Simulation summary

Within r2SCAN+rVV10, a (001)-oriented polar orthorhombic Hf0.5Zr0.5O2 film (space group Pca2_1) between two short-circuited RuAl(110) electrodes (8 cation planes thick, ordered alloy, CsCl-type RuAl strained to fit the film, abrupt single-domain model, polarization counted from cubic fluorite, with 1 O removed for each outermost cation at its top interface, polarized toward the top interface, at the interface that the polarization points toward) (remark: not checked against measurements; the film reconstructed here) is found to have an areal number density of film Zr to electrode Al contacts of 7.6 per nm², a shortest Zr(film)–Al(electrode) distance of 2.82 angstrom, an interatomic distance averaged over Zr(film)···Al(electrode) contacts of 3.10 angstrom, an areal number density of film Hf to electrode Al contacts of 6.3 per nm², a shortest Hf(film)–Al(electrode) distance of 2.87 angstrom and an interatomic distance averaged over Hf(film)···Al(electrode) contacts of 3.04 angstrom.